First-principles data

[HISS] sulfur vacancy near the interface between hexagonal BN and monolayer MoS2, 1L-MoS2 side of interface 1, defect-interface separation 1.5 Å (remark: one site in one model; one charge is only metastable; includes a wider rearrangement of the stack; a broken-symmetry spin state; the same calculation in HSE06 missed its lab check): thermodynamic charge transition level ε(-1/-2) relative to the valence band maximum of monolayer MoS2 = 2.16 eV
[HSE06+D3(BJ)] S on O's site near the interface of amorphous HfO2 on monolayer MoS2, 1.4 Å into the amorphous HfO2 from interface 2, at a site bonded to 3 Hf (remark: one site in one model; the glass itself may hold the carrier; includes a wider rearrangement of the stack; not converged with the cell's size; an unsure charge correction; its depth differs with its charge; this method missed its lab check): thermodynamic charge transition level ε(+6/+4) relative to the valence band maximum of monolayer MoS2 = 0.17 eV, (+6/+4) transition level below the conduction band minimum of monolayer MoS2 = 1.95 eV, thermodynamic charge-state transition energy (+6/+4) measured from the valence band top of amorphous HfO2 = 1.07 eV, separation between the amorphous HfO2 conduction-band edge and the +6/+4 trap level, E_C − E_t = 4.48 eV
[TASK] Mo replacing Al near the interface of amorphous Al2O3 on a single MoS2 layer, distance to interface 1 = 5.0 Å, in a-Al2O3, O coordination number 4 (remark: one site in one model; includes a wider rearrangement of the stack; not converged with the cell's size; the same calculation in HSE06 missed its lab check): thermodynamic charge transition level ε(+2/+1) relative to the valence band maximum of monolayer MoS2 = 1.11 eV
[TASK] interstitial H atom close to the interface of amorphous SiO2 with single-layer MoS2, 0.4 Å into monolayer MoS2 from interface 1, bonded to 1 O in charge state +1 and to 1 S in charge state -1 (remark: one site in one model; the same calculation in HSE06 missed its lab check): thermodynamic charge transition level ε(0/-1) relative to the valence band maximum of monolayer MoS2 = 1.68 eV